Calculated properties

formula & space group & theory & remark & result \\
\hline
orthorhombic DyFe₆Ga₆ & Immm, no. 71 & DFT-r2SCAN & metallic, and in good metals electrons carry most of the heat & K/G 1.76; longitudinal speed of sound 5.20 km/s; S-wave velocity VS 2.96 km/s; Debye-averaged speed of sound 3.29 km/s; Debye temperature 404 K; κph,min 1.1 W/m-K \\
tetragonal Sr₂IrAgN & P4/mmm, no. 123 & DFT-r2SCAN & - & nearest-neighbour bond length d(Ir–N) 1.89 Å; nearest-neighbour bond length d(Sr–N) 2.72 Å; nearest-neighbour bond length d(Sr–Ag) 3.31 Å \\
orthorhombic Mg₂NiPt & Cmmm, no. 65 & DFT-r2SCAN & - & Im ε_inter at ħω = 0.5 eV 31; Im ε_inter at ħω = 0.75 eV 36; Im ε_inter at ħω = 1 eV 33; Im ε_inter at ħω = 1.25 eV 26; Im ε_inter at ħω = 1.5 eV 20; Im ε_inter at ħω = 2 eV 16 \\
tetragonal Hf₄NbN₅ & I4/m, no. 87 & DFT-r2SCAN & - & ⟨V_Bader⟩(Hf) 10.8 Å³; ⟨V_Bader⟩(Nb) 12.8 Å³; ⟨V_Bader⟩(N) 11.7 Å³ \\
C14H28N2O8 & P-1 & r2SCAN+rVV10 & - & K/G 2.48; longitudinal speed of sound 4.75 km/s; S-wave velocity VS 2.43 km/s; Debye-averaged speed of sound 2.73 km/s; Debye temperature 411 K; κph,min 1.4 W/m-K \\
rhombohedral Gd₂SBr₂ & R-3m, no. 166 & DFT-r2SCAN & - & average spin moment ms per Gd site including the moments it induces 7.14 μB \\
hexagonal SrAgBi & P6₃/mmc, no. 194 & r2SCAN+rVV10 & - & EFG Vzz (Sr) 0.43 ×10²¹ V/m²; asymmetry parameter η of the Sr EFG tensor 0.00; size of the Sr NMR quadrupolar coupling CQ 3.16 MHz; highest-frequency Sr NQR line 0.527 MHz; EFG Vzz (Ag) 13.6 ×10²¹ V/m²; asymmetry parameter η of the Ag EFG tensor 0.00 \\
trigonal Cs₃RbCr₂Br₉ & P-3m1, no. 164 & r2SCAN+U+rVV10 shifted to the HSE06 gap & - & calculated energy difference ΔE (absorption onset minus band gap) 0.02 eV; direct absorption edge (α = 10 μm⁻¹) 0.60 eV; absorption coefficient at 589 nm from direct transitions 4.0 per μm; theoretical maximum power conversion efficiency of a 0.5 μm thick solar cell from direct absorption 11.5 % \\
orthorhombic CsNdCdTe₃ & Cmcm, no. 63 & r2SCAN+rVV10 & - & number of electrons in occupied 5p states per Cs atom 6.0; occupied Cs 5p band center relative to the valence band maximum -8.39 eV; number of electrons in occupied 5d states per Nd atom 1.9; number of electrons in occupied 4d states per Cd atom 10; occupied Cd 4d band center relative to the valence band maximum -8.47 eV; number of electrons in occupied 5s states per Te atom 1.8 \\
tetragonal LaMnSb₂ & P4/nmm, no. 129 & r2SCAN+rVV10 & - & formation energy from the elements -0.86 eV atom⁻¹ \\
tetragonal Sc₂Ni₃IrGe₄ & P-4m2, no. 115 & DFT-r2SCAN & - & N(EF) 0.42 per eV per atom \\
monoclinic Li₃Ni₂CoO₆ & C2/m, no. 12 & r2SCAN+U & - & ΔE_hull 14 meV atom⁻¹; mass per unit volume 4.90 g/cm³ \\